| Compound | Symmetry | Method | Remark | Energy relative to the composition-weighted average of Bi$_{4}$Se$_{3}$Te$_{3}$ and Bi$_{4}$S$_{3}$Te$_{3}$ in their R3m forms [meV per atom] |
|---|---|---|---|---|
| Bi8SeS5Te6 | Pm | HSE06+D3(BJ) | doubtful: it includes the strain energy of another functional's geometry | -2.022 |